Within GGA-PBE, Cs₂AuAlI₆ (space group No. 123) is found to have a volume of 40.8 Å³/atom. Within GGA-PBEsol, cubic Heusler Mn₃Ga (remark: not the ground state) is found to have a magnetic moment of 0.74 μB/atom. Measurements on Mn3Ga (cubic D0_3, Fm-3m) find a saturation moment per atom of 0.133 μB (film, 300 K, on V-buffered MgO, possible atomic disorder).